hexagonal Cs2Mo3O9(TeO3) [P63] by DFT (r2SCAN) => r2SCAN gap without SOC 3.00 eV
triclinic AgI2Br4 [P1] by r²SCAN+rVV10 => cell volume per atom 32.2 Å³ per atom
rhombohedral Ac2SF4 [R-3m] by DFT (r2SCAN) => 2p orbital population per F atom (occupied states) 5.4, occupied F 2p band center relative to the valence band maximum -4.19 eV
monoclinic Ag2CuSnSe3S [Cm] by r²SCAN+rVV10 => elastic tensor component C44 19.8 GPa, elastic tensor component C55 21.2 GPa, elastic tensor component C66 6.8 GPa, elastic tensor component C15 -0.2 GPa, elastic tensor component C25 -0.2 GPa, elastic tensor component C35 -0.8 GPa